Pt3MoSe2Te6 in P3m1 was studied in LDA, where its heat of formation equals -0.12 eV atom⁻¹.